{"compound": "KAgHfS3", "space_group": "No. 63", "method": "DFT-r2SCAN", "remark": "doubtful", "hole effective mass (harmonic mean over directions) [mₑ]": 0.626}
{"compound": "Sr2Pt4NiSi3", "space_group": "No. 115", "system": "neutral vacant Si site (5-fold site), 30-atom host supercell", "method": "HISS", "near-Fermi-level density of states (DOS, window half-width ≈ 0.4 eV) [states/eV per atom]": 0.407}
{"compound": "ZnIn2", "space_group": "No. 225", "system": "Hg-on-In substitution, substitution level 1/16", "method": "DFT-HSE06", "remark": "doubtful", "near-Fermi-level density of states (DOS, window half-width ≈ 0.4 eV) [states/eV per atom]": 0.313}
{"compound": "YMoN3", "space_group": "No. 11", "system": "(0 1 0) slab, film thickness 3.6 Å", "method": "TASK", "CBM depth below vacuum [eV]": 2.02}
{"compound": "CaH2O2", "space_group": "P-3m1", "method": "DD-RSH-CAM", "calculated width of the largest electronic gap close to E_F [eV]": 8.822, "calculated occupied-unoccupied gap [eV]": 8.822}
{"compound": "Y5ScNi2Zn4", "space_group": "No. 12", "method": "MACE-MPA-0 (machine-learned potential)", "B_0 [GPa]": 65}
{"compound": "Hf2PtS3Se3", "system": "two-dimensional crystal", "method": "MS1", "E_vac − E_VBM [eV]": 5.90}
{"compound": "CsH", "space_group": "P63/mmc", "system": "(10-10) surface, 18.6 Å film", "measured": "CsH (Fm-3m): band gap = 4.4 eV (at zero pressure)", "method": "DFT-HSE06", "calculated electronic band gap [eV]": 2.30}
{"compound": "Au5InGe", "space_group": "P4/mmm", "system": "Sn substituting for In, 1 in 4", "method": "SG4", "near-Fermi-level density of states (DOS, window half-width ≈ 0.4 eV) [states/eV per atom]": 0.330}
{"compound": "KBr2Cl", "space_group": "No. 8", "method": "DFT-r2SCAN", "remark": "doubtful: it relaxed to a cell whose proportions differ from the given one's by over 8%", "calculated width of the largest electronic gap close to E_F [eV]": 2.358, "calculated occupied-unoccupied gap [eV]": 2.358}
{"compound": "Zr2TiAu", "space_group": "No. 123", "system": "neutral Zr on the Ti site, 32-atom supercell, referenced to the pure elements", "method": "DFT-HSE06", "remark": "doubtful: it includes the strain energy of another functional's geometry", "formation enthalpy [eV]": 0.05}
{"compound": "PtTe", "space_group": "No. 131", "system": "(1 0 1) slab, film thickness 3.4 Å", "method": "HISS+SOC", "E_vac − E_VBM [eV]": 5.91}
{"compound": "In3Ga3As4Sb2", "space_group": "No. 6", "system": "Se-on-As substitution (site 4 of 4), substitution level 1/8", "method": "r2SCAN+SOC", "calculated occupied-unoccupied gap [eV]": 0.000}
{"compound": "Ag3ZnIn8", "system": "slab model of the (111) surface, ca. 11 Å thick", "method": "DFT-PBEsol", "a [Å]": 9.240, "average nearest-neighbor distance [Å]": 2.814, "thickness between the outermost atoms [Å]": 9.434}
{"compound": "Pt2Zn4AlSi", "system": "slab model of the (11-20) surface, film thickness ~10 Å, plane indexed on the ordered lattice, Ni replacing the outermost Pt atoms", "method": "DFT-PBEsol", "near-Fermi-level density of states (DOS, window half-width ≈ 0.2 eV) [states/eV per atom]": 0.314}
{"compound": "Al2Se2Te", "space_group": "No. 71", "method": "DFT-r2SCAN", "G_VRH [GPa]": 36.02, "E_VRH [GPa]": 88.22, "Hill-averaged Poisson ratio": 0.225, "v_L (polycrystal) [km/s]": 4.647, "aggregate shear-wave velocity V_S [km/s]": 2.769, "θ_D from elastic constants [K]": 316.4}
{"compound": "Zr2AgIn", "space_group": "No. 139", "method": "DFT-r2SCAN", "a [Å]": 4.403, "c [Å]": 8.616}
{"compound": "SbGaO2S", "space_group": "No. 99", "method": "GAM", "average volume per atom [Å³ per atom]": 16.5}
{"compound": "Pd7ZnAs2Te2", "space_group": "No. 12", "system": "In-on-Pd substitution (6-fold site), substitution level 1/28", "method": "DFT-PBEsol", "energy of substitution [eV]": 0.59}
{"compound": "MgMnBi2S4Cl2", "space_group": "No. 12", "method": "r2SCAN+rVV10", "remark": "not the ground state", "calculated width of the largest electronic gap close to E_F [eV]": 1.640, "calculated occupied-unoccupied gap [eV]": 1.640}
{"compound": "HRhS2", "space_group": "No. 31", "system": "two-dimensional crystal, layer count 1", "method": "TM", "remark": "doubtful", "hole effective mass (harmonic mean over directions) [mₑ]": 0.369}
{"compound": "Pb2SnSe2Te", "space_group": "No. 164", "system": "neutral vacant Pb site, 24-atom supercell, referenced to the pure elements", "method": "PET-MAD-S 1.6 (machine-learned potential)", "formation enthalpy [eV]": 1.38}
{"compound": "dihafnium silicide", "space_group": "No. 140", "system": "(1 0 0) slab, film thickness 9.8 Å", "method": "HISS", "remark": "doubtful: it includes the strain energy of another functional's geometry", "surface energy γ [J m-2]": 2.94}
{"compound": "ordered Cd0.25Hg0.25Zn0.5Te", "space_group": "No. 38", "system": "neutral Te interstitial, 32-atom host supercell", "method": "DFT-HSE06", "calculated width of the largest electronic gap close to E_F [eV]": 0.679, "calculated occupied-unoccupied gap [eV]": 0.679}